Computed values

1. Ca3Pd2Ag (P4/mmm): r2SCAN a-axis lattice constant 3.549 Å, unit-cell edge length c 10.81 Å, mass per unit volume 5.379 g cm⁻³, mean NN distance 3.058 Å, shortest interatomic distance d_min 3.026 Å
2. platinum silver telluride Pt2AgTe3 (P-3m1, no. 164), neutral antisite Te on the Pt sublattice (next to 2 Ag and 4 Te), 36-atom cell, from the pure elements: r2SCAN-L (remark: doubtful: it includes the strain energy of another functional's geometry) E_form 1.39 eV
3. As1 Sb2 Se2 (C2/m, no. 12): rVV10 atomic volume 27.9 Å^3/atom
4. Sc-Au-Ga compound ScAuGa (P6_3/mmc, no. 194), neutral antisite Ga on the Sc sublattice, 36-atom cell, from the pure elements: PET-OMat-S (machine-learned potential) E_form 1.70 eV
5. Rh-Co-Ga compound Rh3CoGa4 (P4/mmm, no. 123): PBEsol magnetic moment per atom 0.05 μ_B/atom
6. MgRuCoSi (F-43m), (110) surface, 6.2 Å film: HISS workfunction 4.16 eV
7. Sr-Mg-Pd compound SrMgPd (Pnma, no. 62), (100)-oriented surface, 11.3 Å film: r2SCAN+D3(BJ)-ATM workfunction 3.67 eV
8. In2SnTeO8 (Cmmm), (010) surface, 7.0 Å film: HSE06 EA 5.67 eV